Calculated properties

Within r2SCAN+rVV10, BH₃ adsorbed on hydroxylated m-HfO₂(-111), 2.3 terminal + 2.3 bridging OH nm⁻² (molecular adsorption, coverage 0.76 nm⁻²) is found to have a surface deformation energy of 0.29 eV, an adsorbate distortion energy of 1.05 eV, an adsorbate-slab interaction energy, excluding deformation energies of -3.40 eV, a dispersion component of the adsorption energy from the nonlocal correlation functional of -0.19 eV, a ZPE change on adsorption of 0.16 eV and a maximum harmonic frequency of the adsorbate of 2546 cm-1.
MeCHO adsorbed on amorphous Al2O3 with 7.2 OH per nm² (molecular adsorption, coverage 0.90 nm⁻²) was studied in r2SCAN+rVV10 (remark: one small patch, and a learned potential made the glass; the surface is metastable, as it has a lower form; at best metastable, as a reacted form is lower in r2SCAN+rVV10), where its surface deformation energy equals 0.46 eV, its adsorbate distortion energy equals 0.05 eV, its adsorbate-slab interaction energy, excluding deformation energies equals -1.59 eV and its dispersion component of the adsorption energy from the nonlocal correlation functional equals -0.19 eV.